DFT results

crystal, space group, theory, volume [Å³ per atom]
Ge5Si3, #156, Tersoff (force field), 21.6